r2SCAN+rVV10 gives wurtzite-type Al0.67Sc0.33N with yttrium substituted on 16.7% of the cation sites ((0001) film at +2% biaxial strain, one quasi-random Al24Sc16Y8N48 cell) a (Z*11 + Z*22)/2 of Al, mean, with axis 3 along c of 2.70 e, an average Born effective charge of Al, ∥ c of 2.80 e, a (Z*11 + Z*22)/2 of Sc, mean, with axis 3 along c of 3.01 e, an average Born effective charge of Sc, ∥ c of 3.39 e, a (Z*11 + Z*22)/2 of Y, mean, with axis 3 along c of 3.19 e and an average Born effective charge of Y, ∥ c of 3.52 e. PBE0-D3(BJ) predicts that the gas-phase reaction SeH(OMe) → Se + MeOH (remark: not checked against measurements) has a reaction enthalpy ΔHr at T = 298 K of 97.2 kJ/mol and a ΔrS(298 K, 1 bar) of 116 J/(mol K). ωB97M-V//ωB97X-D3(BJ) predicts that the gas-phase dissociation Zn(CH2Ph)Cl⁺ → ZnCl + CH2Ph⁺ (remark: not checked against measurements) has a dissociation energy at 0 K of 1.64 eV. LAK on r2SCAN geometries gives an In atom (bonded to 6 O; 2.71 Å from the defect) at interstitial H (charge +1; as a hydroxyl; nearest metals In at 2.5 Å, In at 2.6 Å, In at 2.7 Å, In at 2.9 Å and In at 3.1 Å) in amorphous InGaZnO_x (In/Ga/Zn molar ratio 10/1/1) (remark: such values missed their lab check, which had only other elements; a learned potential made the glass; includes a lasting rearrangement of the glass) a nuclear quadrupole interaction constant C_Q(¹¹⁵In) of -322 MHz. rev-vdW-DF2 gives Al(CH3)2ClF* + IrF5* -> Ir(CH3)F5* + Al(CH3)ClF* on Al/Ir-terminated IrAl (110) (remark: this method missed its lab check; only an estimate, as no saddle converged) an activation energy Ea (reference: reactants adsorbed separately) of 1.74 eV. ωB97M-V//ωB97X-D3(BJ) gives Co(CO)(NO)(PH3)⁺ → NO⁺ + Co(CO)(PH3) (gas phase) (remark: not checked against measurements; the double hybrid and the other functionals disagree; spin-contaminated) a dissociation energy at 0 K of 4.30 eV. r²SCAN gives an O atom (bonded to 2 In and 2 Zn; to 2 In and 1 Zn without the defect; 2.85 Å from the defect) at an O vacancy holding one H (charge -1; as H on metal; the missing O was bonded to 2 In and 2 Zn; nearest metals In at 1.5 Å, In at 2.1 Å, Zn at 2.5 Å, Zn at 2.6 Å and Ga at 3.9 Å) in amorphous InGaZnO4 of low density (5.24 g/cm³) (remark: not checked against measurements; a learned potential made the glass; metals trap two of the electrons, and in HSE06 such forms are almost never as stable as charge +1; without the cell's charged background, about 0.2 eV higher per unit of positive charge; with the core hole its sign may differ) an O 1s binding energy shift without final-state effects, relative to the O average in the defect-free film of -0.15 eV and an initial-state O 1s core-level binding energy shift relative to the same atom in the defect-free structure of 0.61 eV. r2SCAN+rVV10 gives wurtzite Al0.83Sc0.17N with In on 2.08% of the cation sites (stress-free, one quasi-random Al39Sc8InN48 cell, uniform polarization reversal through the layered hexagonal structure) a volume per cation site (TS) of 20.96 Å3, a lattice parameter ratio c/a of the transition-state structure of 1.292 and a computed band gap (at the transition state) of 2.69 eV. r²SCAN gives iron incorporated on the titanium sublattice in cubic strontium titanate a net atomic charge of Fe from Bader analysis, defect charge state +1 of 1.98 e, a net atomic charge of Fe from Bader analysis, defect charge state -1 of 1.87 e and a net atomic charge of Fe from Bader analysis, defect charge state -2 of 1.63 e. rev-vdW-DF2 gives the band of the bend of OH bonded to Si (mixed with the motion of the slab's own bonds; Si-O stretch of OH bonded to Si; the higher in wavenumber of 2 such; 3 modes per cell) at the reacting site before the step O-H* + HfBr4 → O-HfBr3* + HBr on hydroxylated α-cristobalite SiO2(101) (single silanols, 4.9 OH/nm²) (1.6 nm² cell) (remark: such values missed their lab check in r2SCAN+rVV10) an intensity-weighted harmonic frequency ΣI_iω_i/ΣI_i of 976 cm-1. r2SCAN+rVV10 gives a polar o-phase (Pca21) Hf0.5Zr0.5O2(001) capacitor with SrO-terminated SrVO3(001) top and bottom electrodes shorted together (8 cation planes thick, ordered alloy, cubic perovskite SrVO3 strained to fit the film, abrupt single-domain model, polarization counted from cubic fluorite) (remark: this method missed its lab check; the electrode is strained by up to 6.8%; sensitive to spin; includes any change in the interface's bonding) a change in the interfacial barrier EC − EF on ferroelectric switching (P away from minus toward the electrode) of -0.35 eV, a change in electron barrier height on polarisation reversal (away from the electrode minus towards it, rescaled to a thick film) of -0.31 eV and an effective screening length of -0.025 Å. PBEsol gives the solute Al on the (110) surface of molybdenum (Mo) in Im-3m, cubic (unreconstructed, with the step along [1-11], on the vicinal (5 4 -1) surface with terraces 11.5 Å wide, one Al per 8.1 Å of step, with Al in place of a step-edge Mo atom) a z − z(unrelaxed step edge) of -0.06 Å, a lateral position relative to the bulk-terminated step edge (lower-terrace side positive) of -0.05 Å and a d_min(Al-Mo) of 2.68 Å.